Calculated properties

Compound & Space group & Case & Functional & Remark & Formation energy [eV] \\
\hline
ordered InAs$_{0.2}$Sb$_{0.8}$ & Cm, No. 8 & neutral V$_{Sb}$ (site 2 of 2), 30-atom host supercell, chemical potentials taken from the elemental phases & PBEsol & - & 2.25 \\
Hf$_{2}$VPd$_{9}$ intermetallic & P4/mmm, No. 123 & neutral vanadium-on-palladium antisite defect (site 1 of 4), 24-atom host supercell, chemical potentials taken from the elemental phases & PBEsol & - & 0.86 \\
niobium zinc tin carbide (Nb$_{4}$ZnSnC$_{2}$) & P$\bar{6}$m2, No. 187 & neutral V$_{C}$, 32-atom host supercell, chemical potentials taken from the elemental phases & r2SCAN+D3(BJ)-ATM & - & 2.75 \\
Na2Ga2GeS6 & Fdd2 & neutral Na interstitial, 44-atom cell, from the pure elements & r2SCAN & - & -0.16 \\
Al$_{5}$Ga$_{3}$N$_{7}$As & Cm, No. 8 & neutral V$_{N}$ (site 6 of 7), 32-atom host supercell, chemical potentials taken from the elemental phases & r2SCAN & - & 4.74 \\
Nb$_{14}$WFe intermetallic & P4/mmm, No. 123 & neutral Fe$_{Nb}$ (site 1 of 5), 32-atom host supercell, chemical potentials taken from the elemental phases & PBEsol & - & 0.23 \\
bismuth gallium tin telluride (BiGaSnTe) & R3m, No. 160 & neutral Bi$_{Ga}$, 28-atom host supercell, chemical potentials taken from the elemental phases & r2SCAN+D3(BJ) & - & 0.88 \\
MoWS$_{3}$Te & Pm, No. 6 & neutral Mo$_{W}$ (next to 5 S and 1 Te), 24-atom host supercell, chemical potentials taken from the elemental phases & HSE06+D3(BJ) & doubtful: it includes the strain energy of another functional's geometry & -0.28 \\
Pb$_{6}$S$_{5}$Te & C2/m, No. 12 & neutral V$_{Pb}$ (site 1 of 2), 36-atom host supercell, chemical potentials taken from the elemental phases & HSE06 & doubtful: it includes the strain energy of another functional's geometry & 2.57 \\
TiNiZnIn & F-43m & neutral Ni vacancy, 32-atom cell, from the pure elements & r2SCAN & - & 1.12 \\
Ta$_{3}$Nb$_{4}$Fe intermetallic & P4/mmm, No. 123 & neutral V$_{Nb}$ (8-fold site), 32-atom host supercell, chemical potentials taken from the elemental phases & r2SCAN & - & 3.24 \\
thallium copper zirconium selenide (TlCuZrSe$_{3}$) & Cmcm, No. 63 & neutral Zr$_{Tl}$, 36-atom host supercell, chemical potentials taken from the elemental phases & SG4 & doubtful: it includes the strain energy of another functional's geometry & -0.24 \\
cobalt aluminum silicide (Co$_{2}$AlSi) & Fm$\bar{3}$m, No. 225 & neutral Co$_{Al}$, 32-atom host supercell, chemical potentials taken from the elemental phases & r2SCAN+rVV10 & - & 1.09 \\
TiPtSe3Te & P3m1 & neutral Se-on-Te antisite, 24-atom cell, from the pure elements & rVV10 & - & -0.21 \\
LaBiO3 & P21/c & neutral O interstitial, 40-atom cell, from the pure elements & r2SCAN & - & 0.40 \\
La$_{6}$P$_{5}$S & C2/m, No. 12 & neutral V$_{La}$ (site 2 of 2), 36-atom host supercell, chemical potentials taken from the elemental phases & HSE06 & doubtful: it includes the strain energy of another functional's geometry & 5.80 \\
MgBaAsH & P4/nmm, No. 129 & neutral V$_{As}$, 32-atom host supercell, chemical potentials taken from the elemental phases & PBEsol & - & 3.41 \\
Y5CN4 & R-3m & neutral C interstitial, 30-atom cell, from the pure elements & r2SCAN & - & -1.46 \\
barium silver zinc germanide (Ba$_{2}$AgZn$_{4}$Ge$_{3}$) & P$\bar{4}$m2, No. 115 & neutral V$_{Zn}$ (site 1 of 3), 40-atom host supercell, chemical potentials taken from the elemental phases & r2SCAN & - & 0.97 \\
Au2AgCuIn2 & P-4m2 & neutral Cu interstitial, 24-atom cell, from the pure elements & SevenNet-0 (machine-learned potential) & doubtful: it relaxed to a cell whose proportions differ from the given one's by over 8% & -0.16 \\
Cu2RhSe4 & P2/m & neutral Se vacancy (next to 2 Cu, 1 Rh and 1 Se), 28-atom cell, from the pure elements & PET-OMat-S (machine-learned potential) & - & 1.95 \\
W$_{3}$TaS$_{2}$Se$_{6}$ & P$\bar{6}$m2, No. 187 & neutral Se$_{S}$, 48-atom host supercell, chemical potentials taken from the elemental phases & HSE06+D3(BJ) & doubtful: it includes the strain energy of another functional's geometry & 0.35 \\
Sc2TiZnN & P4/mmm & neutral Sc vacancy, 30-atom cell, from the pure elements & r2SCAN & - & 3.29 \\
Zr3TiSb2As2 & P3m1 & neutral Ti-on-Sb antisite (next to 3 Ti and 3 Zr), 32-atom cell, from the pure elements & r2SCAN+SOC & doubtful: it includes the strain energy of another functional's geometry & 3.79 \\
WSSe & Pm, No. 6 & neutral V$_{S}$ (site 2 of 4), 24-atom host supercell, chemical potentials taken from the elemental phases & r2SCAN+D3(BJ) & - & 3.60 \\
TaZn7 & Fm-3m & neutral Ta-on-Zn antisite (next to 12 Zn), 32-atom cell, Ta-rich & r2SCAN & doubtful & -0.31 \\
YCu$_{2}$Ga$_{2}$ intermetallic & I4/mmm, No. 139 & neutral V$_{Y}$, 25-atom host supercell, chemical potentials taken from the elemental phases & LDA & doubtful: it includes the strain energy of another functional's geometry & 4.48 \\
AuCu$_{2}$Mg & No. 123 & neutral N interstitial defect, 32-atom cell, from the pure elements & PET-MAD-S 1.6 (machine-learned potential) & - & 0.49 \\
Zn$_{5}$Cd$_{2}$S$_{5}$Se$_{2}$ & R3m, No. 160 & neutral V$_{Zn}$ (site 1 of 5), 42-atom host supercell, chemical potentials taken from the elemental phases & PBEsol+D3(BJ) & doubtful: it includes the strain energy of another functional's geometry & 4.08 \\
Cd$_{2}$Pb$_{4}$Se$_{5}$Te & P$\bar{3}$m1, No. 164 & neutral Pb$_{Se}$ (site 1 of 3), 36-atom host supercell, chemical potentials taken from the elemental phases & HSE06 & doubtful: it includes the strain energy of another functional's geometry & 2.75 \\
GaIn$_{2}$AsSb$_{2}$ & I$\bar{4}$m2, No. 119 & neutral V$_{Sb}$, 30-atom host supercell, chemical potentials taken from the elemental phases & HSE06 & doubtful: it includes the strain energy of another functional's geometry & 2.80 \\
MnAu4Al2 & I4/mmm & neutral Mn vacancy, 28-atom cell, from the pure elements & HSE06 & doubtful: it includes the strain energy of another functional's geometry & 0.98 \\